First-principles data

At the DFT-PBE level, a (100) slab of PtTl2 (space group I4/mcm, #140) shows a work function Φ of 3.55 eV.

At the DFT-PBE level, the (01-11) surface of SrGe2 (space group P-3m1) shows a work function Φ of 3.71 eV.